According to MACE-MPA-0 (machine-learned potential), tetragonal hafnium germanate (HfGeO4) [P4/nbm, #125] (remark: doubtful: the cell and its end members may not have kept one structure) has an excess enthalpy over a mechanical mixture of Pbcn GeO2 and Pbcn HfO2 of -1.156 meV/atom.